Computed values

monoclinic Ga2O3, sulfur on the oxygen site complexed with lithium on the gallium site, charge -1, spin 1/2, on the Ga site with 4 O at a mean 1.84 Å and the O site with 3 Ga at a mean 1.91 Å, about Cs symmetry, nucleus: Ga with 4 O at 1.83 to 1.87 Å, 3.29 Å from the atom with the most spin, mean of 2 alike / DD-PBE0 on HSE06 geometries (remark: this charge is never the stable one) / quadrupole coupling eQVzz/h of ⁶⁹Ga 17.5 MHz / net spin on the atom (in its Voronoi cell) 0.002 electrons
wurtzite GaN [P63mc], Mn on Ga's site next to a vacancy of Ga, charge +1, spin 2, about C1 symmetry, nucleus: Ga with 4 N at 1.92 to 1.95 Å, 5.57 Å from the atom with the most spin / DD-PBE0 on HSE06 geometries (remark: a state with opposed spins is lower; the ground state is unsure) / quadrupole coupling eQVzz/h of ⁶⁹Ga 11.6 MHz / net spin on the atom (in its Voronoi cell) -0.005 electrons